DFT results

Q: What does BEEF-vdW give for the (100) surface of LaRuCoB2 (I-4m2) (7.5 Å film) (remark: doubtful: it includes the strain energy of another functional's geometry)?
A: The surface energy γ is 2.11 J m⁻².

Task: estimate the r2SCAN+SOC result for AsCuGeS(11-20) surface (R3m, No. 160) (7.6 Å slab) (remark: doubtful: it includes the strain energy of another functional's geometry).
Answer: surface energy γ 0.61 J m⁻²

Q: What does EAM (force field) give for AgCu6(010) surface (Immm, No. 71) (7.0 Å slab)?
A: The surface energy γ is 1.28 J m⁻².

Q: What does PBEsol give for Hg3Se4Sn(100) surface (I-42m, No. 121) (15.7 Å slab)?
A: The surface energy γ is 0.33 J m⁻².

Q: What does PBEsol give for GeS4Sc5(100) surface (I4/m, No. 87) (8.2 Å slab)?
A: The surface energy γ is 1.00 J m⁻².

Task: estimate the LDA result for Mg5Zn(110) surface (P4/mmm, No. 123) (4.5 Å slab) (remark: doubtful: it includes the strain energy of another functional's geometry).
Answer: surface energy γ 0.82 J m⁻²

Task: estimate the r2SCAN result for Co2RuSc3Sn3(10-10) surface (P-62m, No. 189) (6.4 Å slab) (remark: doubtful: it includes the strain energy of another functional's geometry).
Answer: surface energy γ 1.64 J m⁻²

Task: estimate the rev-vdW-DF2 result for Mo10Ta(110) surface (C2/m, No. 12) (8.3 Å slab) (remark: doubtful: it includes the strain energy of another functional's geometry).
Answer: surface energy γ 3.46 J m⁻²

Task: estimate the r2SCAN+SOC result for NNb2Zr(100) surface (P4/nmm, No. 129) (6.6 Å slab).
Answer: surface energy γ 2.49 J m⁻²

Q: What does r2SCAN give for the (11-20) surface of ScTlGeCl6 (P312) (10.0 Å film)?
A: The surface energy γ is 0.17 J m⁻².

Q: What does PBEsol give for the (001) surface of MgAgCl3 (P21/m) (17.7 Å film)?
A: The surface energy γ is 0.06 J m⁻².

Task: estimate the PBEsol result for AuCoSn6(10-10) surface (R-3, No. 148) (9.1 Å slab) (remark: doubtful: the cells may differ in a second way, such as a distortion that only some of them made, so their differences needn't come from the stated change).
Answer: surface energy γ 0.55 J m⁻²

Q: What does r2SCAN give for Cu2InS2Se(010) surface (Cc, No. 9) (17.4 Å slab)?
A: The surface energy γ is 0.57 J m⁻².

Task: estimate the PBEsol result for Co2O7V2(110) surface (C2/m, No. 12) (9.8 Å slab).
Answer: surface energy γ 0.52 J m⁻²

Task: estimate the PET-OMAD-S (machine-learned potential) result for Br3CsIn(010) surface (P-1, No. 2) (15.0 Å slab).
Answer: surface energy γ 0.11 J m⁻²

Task: estimate the PBEsol+SOC result for hexagonal FeGe(10-11) surface (4.8 Å slab).
Answer: surface energy γ 1.72 J m⁻²

Task: estimate the PET-MAD-S 1.6 (machine-learned potential) result for Ba3LaS4(110) surface (P2/c, No. 13) (11.1 Å slab).
Answer: surface energy γ 0.58 J m⁻²

Task: estimate the SevenNet-0 (machine-learned potential) result for Ir8Ru(110) surface (I4/mmm, No. 139) (22.9 Å slab).
Answer: surface energy γ 2.73 J m⁻²

Task: estimate the PET-OMat-S (machine-learned potential) result for Al3Pt2(11-20) surface (P-3m1, No. 164) (6.3 Å slab).
Answer: surface energy γ 1.30 J m⁻²

Task: estimate the MEAM (force field) result for the (110) surface of MoPt (Pmma) (8.1 Å film).
Answer: surface energy γ 2.67 J m⁻²

Task: estimate the r2SCAN+rVV10 result for CoMgZr(001) surface (Cmcm, No. 63) (11.9 Å slab).
Answer: surface energy γ 1.85 J m⁻²

Task: estimate the r2SCAN result for the (100) surface of LaRuGe3 (I4mm) (8.8 Å film).
Answer: surface energy γ 1.16 J m⁻²

Task: estimate the r2SCAN+rVV10 result for CSiV3(110) surface (Cmcm, No. 63) (11.5 Å slab).
Answer: surface energy γ 3.36 J m⁻²

Q: What does PBEsol+D3(BJ) give for the (110) surface of Sr2AgBi (Fm-3m) (8.4 Å film)?
A: The surface energy γ is 0.97 J m⁻².

Q: What does PBEsol give for As2Rh2Sr(100) surface (I4/mmm, No. 139) (8.1 Å slab)?
A: The surface energy γ is 1.01 J m⁻².

Task: estimate the HSE06 result for HgS3Sn2(100) surface (I4/mmm, No. 139) (3.9 Å slab) (remark: doubtful: it includes the strain energy of another functional's geometry).
Answer: surface energy γ 0.06 J m⁻²

Q: What does PBEsol give for N2ScZr(11-20) surface (R-3m, No. 166) (11.2 Å slab)?
A: The surface energy γ is 3.01 J m⁻².

Q: What does PBEsol give for the (100) surface of KGeNO (Pca21) (5.7 Å film)?
A: The surface energy γ is 0.82 J m⁻².

Task: estimate the PBEsol result for Cu4Pd5W(101) surface (P4/mmm, No. 123) (11.0 Å slab).
Answer: surface energy γ 2.13 J m⁻²

Q: What does PBEsol give for the (100) surface of SrPtCuAs2 (P4/nmm) (8.7 Å film)?
A: The surface energy γ is 0.88 J m⁻².

Task: estimate the r2SCAN+SOC result for PtScSn(11-20) surface (P63mc, No. 186) (9.0 Å slab).
Answer: surface energy γ 1.45 J m⁻²

Q: What does r2SCAN give for Ga2O7Ti2(010) surface (P21/c, No. 14) (4.9 Å slab)?
A: The surface energy γ is 0.82 J m⁻².